Co(CO)3(NO) adsorbed on a free monolayer of MoS2, coverage 0.72 per nm², intact | r2SCAN+rVV10 | adsorbate net charge from Bader analysis: -0.02 e | change in vacuum level on adsorption: -0.01 eV
gas-phase dissociative electron attachment e⁻ + Al(hfac) → Al + hfac⁻, hfac: hexafluoroacetylacetonato | ωB97M-V//ωB97X-D3(BJ) (remark: not checked against measurements) | thermochemical threshold at 0 K: 1.34 eV
gaseous Pt(PF3)3⁻, doublet, anion of: tris(trifluorophosphine)platinum | ωB97X-D3(BJ) | ZPE: 0.828 eV
GaInZnO4 (space group R3m), H_O defect, ordered structure, O site coordinated by 1 Ga and 3 Zn, +1 charge state, electron-phonon scattering neglected, defect concentration 1×10²⁰ cm⁻³ | r2SCAN + T-matrix and Boltzmann transport (remark: this method missed its lab check on dopants that give free carriers; the real, disordered material conducts heat much less well) | mean inverse phonon lifetime at 0.5 THz from the defect mass difference alone: 0.00026 ns⁻¹ | mean inverse phonon lifetime at 1 THz from the defect mass difference alone: 0.0041 ns⁻¹ | mean inverse phonon lifetime at 1.5 THz from the defect mass difference alone: 0.020 ns⁻¹ | mean inverse phonon lifetime at 2 THz from the defect mass difference alone: 0.066 ns⁻¹ | mean inverse phonon lifetime at 3 THz from the defect mass difference alone: 0.47 ns⁻¹ | mean inverse phonon lifetime at 4 THz from the defect mass difference alone: 0.92 ns⁻¹
clean TiN (100) facet, benzotriazole adsorbed, surface cell area 1.16 nm² | RPBE//r2SCAN+rVV10 (remark: not checked against measurements) | molecular ΔE_ads (negative for binding): 0.22 eV
gaseous Zn(OH)(Me-amd)⁺, doublet, cation of: (N,N'-dimethylacetamidinato)(hydroxo)zinc | ωB97X-D3(BJ) | Zn Hirshfeld charge: 0.64 e | sum of Hirshfeld atomic charges over the OH ligand: -0.27 e | Hirshfeld charge on the N,N'-dimethylacetamidinato ligand: 0.64 e | spin population (Hirshfeld) of the zinc atom: 0.01 | Hirshfeld spin density on the hydroxide ligand: 0.00 | Hirshfeld spin population on the N,N'-dimethylacetamidinato ligand: 0.99
o-HfO2 (space group Pca21), O_i defect, charge -1, spin 1/2, about C1 symmetry, nucleus: Hf with 7 O at 2.05 to 2.21 Å, 2.07 Å from the atom with the most spin | DFT-HSE06 (remark: this charge is never the stable one; the electron may be partly the host's own; the isotropic part lacks core polarization) | isotropic hyperfine coupling constant of ¹⁷⁷Hf: -11.8 MHz | ¹⁷⁷Hf dipolar HFC A_dip (A∥ = A_iso + 2A_dip): -0.46 MHz
gaseous InCl2(NH3)⁺, singlet, cation of: amminedichloroindium | ωB97X-D3(BJ) | In Hirshfeld charge: 0.83 e | Hirshfeld charge per Cl atom: -0.12 e | Hirshfeld partial charge of the ammonia ligand: 0.40 e
Ir at an Cu site in a-Cu50Zr50, average over sites | DFT-r2SCAN (remark: not checked against measurements; a learned potential made the glass) | ΔE_sub, reference: bulk Ir, bulk Cu: -1.63 eV
the reaction AlH2(N(CH3)2)* → AlH2* + N(CH3)2* on Al/Ni-terminated NiAl(110) | RPBE//rev-vdW-DF2 | reaction barrier measured from the adsorbed reactant: 1.14 eV | transition-state energy relative to the gas-phase reactant: -0.24 eV
a free-standing (001) film of 6 cation layers cut from polar orthorhombic (Pca21) ZrO2, polar axis c, 1×2 cell, with 2 × (OH⁻ added on the positive face and H⁺ added on the negative face), doped with 1 Ti for Zr per 53 Å² cell, dopants in the middle layers | PBEsol on r2SCAN+rVV10 geometries (remark: not checked against measurements) | energy of solution of rutile TiO2 with formation of monoclinic ZrO2: 0.249 eV per Ti
h-BN, Na_i defect | DFT-HSE06 (remark: a lower state may be missing; the host's gap may be too narrow; this method missed its lab check) | (+/0) defect level above the top of the valence band: 5.26 eV | (+/0) defect level below the bottom of the conduction band: 0.25 eV